Si-Si oxidation in the Si(SiH$_{3}$)$_{2}$(OH)-SiH$_{3}$ silicon cluster model by H$_{2}$O$_{2}$(aq) (reactants plus 2 explicit H2O, etchant conc. 1 M, multistep oxidative route) was studied in ωB97M-V/SMD//B3LYP-D4 (remark: this method missed its lab check), where its maximum Gibbs energy rise from the reactants or any minimum to a later transition state at 25 °C equals 108.3 kJ mol⁻¹, its log10 of the per-bond transition state theory rate in s⁻¹ at 25 °C in 1 M etchant equals -6.2 and its log_10 of the second-order transition-state theory rate constant per bond in M⁻¹ s⁻¹ (25 °C, dilute limit) equals -6.2.

ZrO$_{2}$ in the tetragonal P42/nmc structure with Ca replacing 3.12% of the cations, charge-balanced by vacancies on 1.56% of the O sites (lattice-matched to the polar phase's (001) plane under -2% biaxial strain, own minimum-energy orientation, cation disorder from a single Zr$_{31}$CaO$_{63}$ SQS) was studied in r²SCAN+rVV10, where its unit-cell volume per cation site equals 32.89 Å3 and its average in-plane stress (positive = tensile, negative = compressive) equals -7.3 GPa.

An O atom (bonded to 3 In; 2.94 Å from the defect) at an O vacancy holding one H (charge +1; as H on metal; the missing O was bonded to 1 In and 3 Zn; nearest metals Zn at 2.0 Å, Zn at 2.1 Å, Zn at 2.4 Å, In at 2.5 Å and In at 3.0 Å) in amorphous In-Ga-Zn oxide (In:Ga:Zn = 3:1:1) was studied in r²SCAN (remark: such values missed their lab check; a learned potential made the glass), where its ¹⁷O quadrupolar coupling constant C_Q equals 4.99 MHz and its quadrupolar asymmetry equals 0.53.

Within HSE06-D3(BJ)//r²SCAN+rVV10, the etch step (*Si)(*SiH)SiCl2 → the surface without it + SiCl2(g) (SiCl2 leaving; once the site has reacted with 1 HCl) on Si(110):H (1 H per top Si) (cell area 1.25 nm²) (remark: its k-points omit Γ, so the gap may be too wide) is found to have a slab LUMO energy vs. vacuum after reaction, with any gas-phase product removed of -3.27 eV.

The reaction O-H* + Ru(tmm)(CO)3 → O-Ru(CO)3(tmm·H)* (Ru(tmm)(CO)3 = tricarbonyl(trimethylenemethane)ruthenium) at a full inhibitor layer of (dimethylamino)trimethylsilane (bound by SiMe3(NMe2) + H* → SiC3H9* + C2H7N; 0.7 per nm²) on methylated amorphous SiO$_{2}$ with 2.8 Si-CH$_{3}$/nm² and 1.4 OH/nm² (model of SiOCH) (surface cell area 1.45 nm²) was studied in r²SCAN+rVV10 (remark: not checked against measurements; one patch of a glass that a learned potential made; the slab may have a lower form), where its ΔE‡ relative to the separated reactants equals 1.28 eV, its activation barrier from the adsorbed state equals 1.83 eV, its inhibitor-induced shift in transition-state energy (inhibited minus uninhibited surface, each at its best site) equals 0.83 eV and its adsorbed-product state energy with respect to the isolated reactants equals 0.30 eV.

Butanethiol adsorbed on OH-terminated amorphous HfO$_{2}$ (6.7 OH nm⁻²) (surface cell area 1.19 nm²) was studied in transition-state theory on optB88-vdW//r²SCAN+rVV10 (remark: not checked against measurements; one patch of a glass that a learned potential made), where its Arrhenius desorption activation energy of the intact molecule at 250 °C equals 1.06 eV, its log10 k$_{des}$ (k$_{des}$ in s⁻¹) for desorption of the intact molecule at 150 °C equals 5.3, its log10 k$_{des}$ (k$_{des}$ in s⁻¹) for desorption of the intact molecule at 250 °C equals 7.7, its log10 k$_{des}$ (k$_{des}$ in s⁻¹) for desorption of the intact molecule at 350 °C equals 9.3 and its log10 k$_{des}$ (k$_{des}$ in s⁻¹) for desorption of the intact molecule at 450 °C equals 10.5.

HfO$_{2}$ in the polar orthorhombic phase (space group Pca2_1, No. 29) with uncompensated V_O on 3.12% of O sites (monodomain (001) film under 0% biaxial epitaxial strain, Hf$_{32}$O$_{62}$ cell, long axis along 1, polarization (relative to fluorite) along 3) was studied in r²SCAN+rVV10 (remark: not checked against measurements), where its stiffness coefficient C11 equals 405 GPa, its stiffness coefficient C22 equals 403 GPa, its stiffness coefficient C33 equals 375 GPa, its stiffness coefficient C23 equals 127 GPa, its stiffness coefficient C13 equals 117 GPa and its stiffness coefficient C12 equals 157 GPa.

Within r²SCAN-D4//ωB97X-D3(BJ), an intermediate of the gas-phase ligand exchange Al(N(CH3)2)3 + BH3 → AlH(N(CH3)2)2 + BH2N(CH3)2 (spin multiplicity 1, containing both the breaking and the forming bonds) (remark: not checked against measurements) is found to have a ΔH(298 K) relative to separated reactants of -187.8 kJ mol⁻¹.

The phosphorus-vacancy pair (P$_{C}$–V$_{C}$) in 4H-SiC (4H polytype, charge 0, spin 1/2, on the hexagonal site of C and the quasi-cubic site of C, about Cs symmetry, nucleus: Si with 4 C at 1.88 to 1.90 Å, 3.11 Å from the atom with the most spin, mean of 2 alike) was studied in PBEsol on HSE06 geometries (remark: this charge is never the stable one), where its local spin population from Voronoi analysis equals 0.014 electrons.

Within rev-vdW-DF2, the band of the symmetric Zn-F stretch of F bonded to three Zn (mixed with the motion of the slab's own bonds; 6 modes per cell) on fluorinated wurtzite ZnO(0001), with 5.6 bridging F per nm² (1.1 nm² surface cell) (remark: the slab has an unscreened polarization field) is found to have a d$_{avg}$ of the bonds involved in the stretching mode of 2.156 Å.

Interstitial sodium atom at an I₂-type stacking fault on (0001) in AlN (aluminum nitride) in No. 186 (defect charge of +1) was studied in PBEsol on r²SCAN geometries (remark: not checked against measurements), where its minimum segregation energy over sites in the planar fault, for the side of the polar fault on which the defect has the lower energy, negative if bound to the fault equals 1.304 eV and its dopant segregation energy at the most favorable site near the fault, taken from the side of the polar fault with the lower dopant energy, negative values meaning segregation is favored equals 0.012 eV.

Within LAK on r²SCAN geometries, an O atom (bonded to 1 In and 2 Ga; 3.84 Å from the defect) at interstitial H (charge +1; as a hydroxyl; nearest metals In at 2.4 Å, In at 2.5 Å, Ga at 2.6 Å, In at 2.8 Å and In at 3.0 Å) in non-crystalline In–Ga–Zn oxide with [In]:[Ga]:[Zn] = 2:1:1 (remark: such values missed their lab check; a learned potential made the glass) is found to have a ¹⁷O quadrupolar coupling constant C_Q of 4.58 MHz.

the silicon vacancy at the palladium-terminated (10-11) face of Pd$_{2}$Si in the Fe$_{2}$P structure (ideal surface with the energetically preferred termination) was studied in r²SCAN + transition-state theory with r²SCAN vibrations (remark: this method missed its lab check on pure metals' adatoms; the vibrations may not be converged with the k-points; a lower path may exist; a lower form of the defect may exist; the crystal distorts easily, so it may depend on the cell; may be far off, as the crystal is nearly unstable), where its log10 D of the defect itself, not weighted by its concentration, in cm²/s at 300 °C across [010] equals -15.4, its log10 of the surface mass-transport diffusivity δD (cm³/s) at 100 °C across [010], stoichiometric crystal equals -36.1, its log10 of the surface mass-transport diffusivity δD (cm³/s) at 300 °C across [010], stoichiometric crystal equals -26.5 and its log10 of the surface mass-transport diffusivity δD (cm³/s) at 400 °C across [010], stoichiometric crystal equals -23.7.

the reaction Ru(C2H5)Cp(CO)2* → Ru(C2H5)Cp(CO)* + CO* on Ru(0001) precovered with 3.1 C2H5 per nm² (supercell area of 1.59 nm²) was studied in rev-vdW-DF2 (remark: this method missed its lab check on clean surfaces' barriers; the barrier may be too high, as the path starts above the reactants' lowest state), where its forward barrier E$_{a}$,fwd, referenced to the adsorbed reactant equals 0.57 eV, its transition-state energy relative to the gas-phase reactant equals -2.16 eV and its E$_{TS}$(covered) − E$_{TS}$(clean), both relative to the gas phase equals 0.52 eV.

the gas-phase reaction MoOF4 + Si(OH)(CH3)(OSiH3)2 → MoO(OSi(CH3)(OSiH3)2)F3 + HF (second reactant: a molecular model of a silanol beside a methyl; surface modeled: a low-k organosilicate) was studied in r²SCAN-D4//ωB97X-D3(BJ) (ωB97X-V for some structures) (remark: not checked against measurements), where its singlet TS enthalpy relative to isolated reactants (T = 298 K) equals -5.6 kJ mol⁻¹.

The reaction OH* + BuPO3H2 → O2P(OH)Bu* + H2O (BuPO3H2 = butylphosphonic acid) on wurtzite CoO(0001) with 5.7 bridging OH per nm² (a model of cobalt's native oxide) (1.40 nm² cell, gas at 10 Pa) was studied in transition-state theory on rev-vdW-DF2//r²SCAN+rVV10 (remark: this method missed its lab check on sticking probabilities; an upper limit; no saddle was found; this method nearly closes the oxide's gap; with estimated vibrations), where its log10 of the net turnover frequency in s⁻¹ at 150 °C, neglecting competing reactions equals 4.3, its log10 of the net turnover frequency in s⁻¹ at 250 °C, neglecting competing reactions equals 4.3, its log10 of the net turnover frequency in s⁻¹ at 350 °C, neglecting competing reactions equals 4.3 and its log10 of the net turnover frequency in s⁻¹ at 450 °C, neglecting competing reactions equals 4.2.